Calculated properties

Within GAM, Pt5SSe9 (P3m1) is found to have a density of states N(E) averaged over approximately E_F ± 0.4 eV of 0.247 states/eV per atom.
Within r2SCAN meta-GGA, neutral Cᵢ in RhNb₈ (I4/mmm) (27-atom cell) is found to have a density of states N(E) averaged over approximately E_F ± 0.4 eV of 0.787 states/eV per atom.
SnGaBiTe (R3m) was studied in rMS-RPBEl, where its density of states N(E) averaged over approximately E_F ± 0.4 eV equals 0.113 states/eV per atom.
Within r2SCAN+D3(BJ), Ti2AlO5 (Cmcm) is found to have a density of states N(E) averaged over approximately E_F ± 0.4 eV of 0.383 states/eV per atom.
Neutral V_Fe (site 1 of 3) in NiPt₆Fe₅ (Cmmm) (36-atom cell) was studied in HSE12s, where its density of states N(E) averaged over approximately E_F ± 0.4 eV equals 0.275 states/eV per atom, its degree of spin polarisation around E_F equals -28.13 %, its total spin moment per cell equals 60.2 μB and its max. atomic spin moment m_s equals 3.884 μB.
A neutral Y vacancy (site 2 of 3) in Y5Ir2Pb (Fmmm) (32-atom cell) was studied in HSE06 hybrid DFT, where its density of states N(E) averaged over approximately E_F ± 0.4 eV equals 0.699 states/eV per atom.
LaTiPO (P4/nmm) was studied in HSE12, where its density of states N(E) averaged over approximately E_F ± 0.4 eV equals 0.300 states/eV per atom.
Within HSE06 hybrid DFT, neutral V_Ba in Al₄Zn₃MgBa₂ (P4̄m2) (30-atom cell) is found to have a density of states N(E) averaged over approximately E_F ± 0.4 eV of 0.451 states/eV per atom.
Si substituting for C in tetragonal YC2 (I4/mmm) (1 in 16) was studied in r2SCAN meta-GGA, where its density of states N(E) averaged over approximately E_F ± 0.4 eV equals 0.257 states/eV per atom.
Within HSE06 hybrid DFT, Li_Cu in CuTi₅ (Cmmm) (1 in 6) is found to have a density of states N(E) averaged over approximately E_F ± 0.4 eV of 0.951 states/eV per atom.
Within r2SCAN+rVV10, neutral Hᵢ in cubic perovskite FeCsF₃ (35-atom cell) (remark: doubtful: the cells may differ in a second way, such as a distortion that only some of them made, so their differences needn't come from the stated change) is found to have a density of states N(E) averaged over approximately E_F ± 0.4 eV of 0.056 states/eV per atom.
Within HSE06 hybrid DFT, Nb4AlB (P4/mcc) is found to have a density of states N(E) averaged over approximately E_F ± 0.4 eV of 0.437 states/eV per atom.
Bi_Si in NiSi (Pmmn) (1 in 16) was studied in BLYP, where its density of states N(E) averaged over approximately E_F ± 0.4 eV equals 0.356 states/eV per atom.
Within rev-vdW-DF2, Bi substituting for As (4-fold site) in La2Pd4As3Te (P-4m2) (16.7% Bi) is found to have a density of states N(E) averaged over approximately E_F ± 0.4 eV of 0.445 states/eV per atom.
Within rev-vdW-DF2, Li_Pt (site 2 of 2) in D024 Pt₃Ti (1 in 24) is found to have a density of states N(E) averaged over approximately E_F ± 0.4 eV of 0.560 states/eV per atom.
Within HSE06 hybrid DFT, Bi_Pb in NbTiPb₂O₆ (P4/mmm) (1 in 8) is found to have a density of states N(E) averaged over approximately E_F ± 0.4 eV of 0.292 states/eV per atom.